First-principles data

PBEsol predicts that LiMo2N3 (R-3m) has a formation energy of -0.74 eV/atom.
r2SCAN predicts that Na8PdGa (P4/nmm) has a formation energy of -0.11 eV/atom.